r2SCAN gives DyPt4As3 (P4/mmm) (remark: 4f moments left out) a net spin moment of 0.00 Bohr magnetons per atom.